Calculated properties

Compound & Symmetry & System & Theory & Remark & Result \\
\hline
orthorhombic LuIn₂ & #65 & (010) surface & r2SCAN & on (010), O next to Lu, H to In and Lu & activation barrier E_a for H₂O(ads) dissociation calculated with the r2SCAN functional 0.75 eV; r²SCAN transition state energy for dissociative chemisorption of H₂O -0.226 eV \\
monoclinic Ti₆VGa₅ & #10 & (001) surface & r2SCAN & on (001), O next to Ti, H to Ga and Ti & activation barrier E_a for H₂O(ads) dissociation calculated with the r2SCAN functional 0.39 eV; r²SCAN transition state energy for dissociative chemisorption of H₂O -0.424 eV \\
anti-rutile dititanium nitride & - & (110) surface & r2SCAN & on (110), next to Ti & activation barrier E_a for H₂O(ads) dissociation calculated with the r2SCAN functional 0.09 eV; E_FS(H₂O dissociation, adjacent fragments, r²SCAN) -3.75 eV; r²SCAN transition state energy for dissociative chemisorption of H₂O -1.181 eV \\
tetragonal RhSn₂ & #140 & (110) surface & r2SCAN & on the first side of (110), nearest to Rh and Sn & activation barrier E_a for H₂O(ads) dissociation calculated with the r2SCAN functional 0.93 eV; r²SCAN barrier height E_b for dissociative chemisorption of gaseous H₂O 0.71 eV; E_FS(H₂O dissociation, adjacent fragments, r²SCAN) 0.02 eV; r²SCAN transition state energy for dissociative chemisorption of H₂O 0.714 eV \\
tetragonal Ti₂TaMo₂ & #139 & (110) surface & r2SCAN & on (110), O next to Ti, H to Mo and Ti & activation barrier E_a for H₂O(ads) dissociation calculated with the r2SCAN functional 0.13 eV; r²SCAN transition state energy for dissociative chemisorption of H₂O -0.723 eV \\
hexagonal V₂AlN & #194 & (101̄0) surface & r2SCAN & on (10−10), next to V & activation barrier E_a for H₂O(ads) dissociation calculated with the r2SCAN functional 0.67 eV; r²SCAN transition state energy for dissociative chemisorption of H₂O -0.016 eV \\
monoclinic V₅Se₄ & #12 & (201̄) surface & r2SCAN & on (20−1), O next to V, H to Se & activation barrier E_a for H₂O(ads) dissociation calculated with the r2SCAN functional 2.36 eV; r²SCAN barrier height E_b for dissociative chemisorption of gaseous H₂O 1.50 eV; E_FS(H₂O dissociation, adjacent fragments, r²SCAN) 1.25 eV; r²SCAN transition state energy for dissociative chemisorption of H₂O 1.502 eV \\
orthorhombic MgHf₂N₃ & #62 & (010) surface & r2SCAN & on (010), O next to Hf, H to Hf and N & activation barrier E_a for H₂O(ads) dissociation calculated with the r2SCAN functional 0.08 eV; r²SCAN transition state energy for dissociative chemisorption of H₂O -0.686 eV \\
rhombohedral Ca₂Fe₂Ni₁₅ & #166 & (101̄1) surface & r2SCAN & on (10−11), next to Ca and Ni & activation barrier E_a for H₂O(ads) dissociation calculated with the r2SCAN functional 0.30 eV; r²SCAN transition state energy for dissociative chemisorption of H₂O -0.564 eV \\
Th6Mn23-type Zr6Fe23 & Fm-3m & (100) surface & r2SCAN & on the Zr4Fe3 side of (100), nearest to Zr & activation barrier E_a for H₂O(ads) dissociation calculated with the r2SCAN functional 0.15 eV; r²SCAN transition state energy for dissociative chemisorption of H₂O -0.725 eV \\
tetragonal tetrapalladium sulfide & #114 & (112) surface & r2SCAN & on the Pd side of (112), next to Pd & activation barrier E_a for H₂O(ads) dissociation calculated with the r2SCAN functional 1.01 eV; r²SCAN barrier height E_b for dissociative chemisorption of gaseous H₂O 0.50 eV; E_FS(H₂O dissociation, adjacent fragments, r²SCAN) -0.14 eV; r²SCAN transition state energy for dissociative chemisorption of H₂O 0.504 eV \\
tetragonal Ti₅SiSb₂ & #140 & (100) surface & r2SCAN & on (100), next to Ti & activation barrier E_a for H₂O(ads) dissociation calculated with the r2SCAN functional 0.11 eV; E_FS(H₂O dissociation, adjacent fragments, r²SCAN) -3.77 eV; r²SCAN transition state energy for dissociative chemisorption of H₂O -1.058 eV \\
orthorhombic HfCuGe & #62 & (210) surface & r2SCAN & on (210), O next to Hf, H to Ge and Hf & activation barrier E_a for H₂O(ads) dissociation calculated with the r2SCAN functional 0.60 eV; r²SCAN transition state energy for dissociative chemisorption of H₂O -0.587 eV \\
HfZrC2 & R-3m & (10-14) surface & r2SCAN & on (10−14), O next to Hf, H to C and Hf & activation barrier E_a for H₂O(ads) dissociation calculated with the r2SCAN functional 0.29 eV; r²SCAN transition state energy for dissociative chemisorption of H₂O -0.41 eV \\
ZrTaC2 & R-3m & (10-14) surface & r2SCAN & on (10−14), O next to Zr, H to C and Zr & activation barrier E_a for H₂O(ads) dissociation calculated with the r2SCAN functional 0.36 eV; r²SCAN transition state energy for dissociative chemisorption of H₂O -0.362 eV \\
tetragonal Nb₂RuB₂ & #128 & (101) surface & r2SCAN & on (101), O next to Nb, H to Nb and Ru & activation barrier E_a for H₂O(ads) dissociation calculated with the r2SCAN functional 0.40 eV; E_FS(H₂O dissociation, adjacent fragments, r²SCAN) -1.93 eV; r²SCAN transition state energy for dissociative chemisorption of H₂O -0.592 eV \\
orthorhombic TaMoB & #63 & (111) surface & r2SCAN & on (111), O next to Ta, H to B and Ta & activation barrier E_a for H₂O(ads) dissociation calculated with the r2SCAN functional 0.53 eV; r²SCAN transition state energy for dissociative chemisorption of H₂O -0.47 eV; E_FS(H₂O dissociation, adjacent fragments, r²SCAN) -1.72 eV \\
ZrSi2-type hafnium digermanide & - & (021) surface & r2SCAN & on (021), O next to Hf, H to Ge & activation barrier E_a for H₂O(ads) dissociation calculated with the r2SCAN functional 0.40 eV; r²SCAN transition state energy for dissociative chemisorption of H₂O -0.251 eV \\
rhombohedral Ta₂Cr₂C₃ & #166 & (0001) surface & r2SCAN & on (0001), next to Cr & activation barrier E_a for H₂O(ads) dissociation calculated with the r2SCAN functional 0.29 eV; r²SCAN transition state energy for dissociative chemisorption of H₂O -0.074 eV; E_FS(H₂O dissociation, adjacent fragments, r²SCAN) -2.64 eV \\
orthorhombic Hf₃Cu₂Ge₃ & #63 & (130) surface & r2SCAN & on (130), next to Hf & activation barrier E_a for H₂O(ads) dissociation calculated with the r2SCAN functional 0.30 eV; E_FS(H₂O dissociation, adjacent fragments, r²SCAN) -2.85 eV; r²SCAN transition state energy for dissociative chemisorption of H₂O -0.703 eV \\
orthorhombic Pt₂PdSi & #62 & (011) surface & r2SCAN & on (011), O next to Si, H to Pt & activation barrier E_a for H₂O(ads) dissociation calculated with the r2SCAN functional 0.43 eV; r²SCAN transition state energy for dissociative chemisorption of H₂O -0.022 eV \\
monoclinic Na₃SnSb₃ & #8 & (001) surface & r2SCAN & on the second side of (001), O next to Na, H to Na and Sb & activation barrier E_a for H₂O(ads) dissociation calculated with the r2SCAN functional 0.68 eV; r²SCAN transition state energy for dissociative chemisorption of H₂O -0.026 eV \\
MnP-type nickel germanide & - & (011) surface & r2SCAN & on (011), O next to Ge, H to Ni & activation barrier E_a for H₂O(ads) dissociation calculated with the r2SCAN functional 0.83 eV; r²SCAN barrier height E_b for dissociative chemisorption of gaseous H₂O 0.58 eV; E_FS(H₂O dissociation, adjacent fragments, r²SCAN) -0.45 eV; r²SCAN transition state energy for dissociative chemisorption of H₂O 0.585 eV \\
cubic ErCu₄Au & #216 & (100) surface & r2SCAN & on the Er side of (100), O next to Er, H to Cu and Er & activation barrier E_a for H₂O(ads) dissociation calculated with the r2SCAN functional 0.27 eV; r²SCAN transition state energy for dissociative chemisorption of H₂O -0.742 eV; E_FS(H₂O dissociation, adjacent fragments, r²SCAN) -2.30 eV \\